- rhombohedral WSb6O12 in R-3, no. 148: hybrid DFT (HSE06) theoretical band gap 3.47 eV
- monoclinic CsTi6SnBi3 in C2/m, no. 12: r²SCAN+rVV10, with faces that a learned potential relaxed and DFT didn't E_f (5 nm NP, from slabs relaxed by MLIP, not DFT) -0.264 eV/atom